First-principles data

When orthorhombic Ca₃Sn₂O₇ (Cmc2₁, orthorhombic) is calculated with Boltzmann equation in r²SCAN, the share of the lattice thermal conductivity that is tunnelling between modes at 300 K by the Boltzmann equation in r2SCAN is 13.46 %, the ratio of the best direction's lattice thermal conductivity to the worst's at 300 K by the Boltzmann equation in r2SCAN is 1.29, the lattice thermal conductivity in its worst direction at 300 K by the Boltzmann equation in r2SCAN is 4.11 W/(m K), the mean width of the phonons, as a share of their frequency, at 300 K by the Boltzmann equation in r2SCAN is 1.99 % and the mean lattice thermal conductivity in r2SCAN at 300 K is 4.76 W/(m K).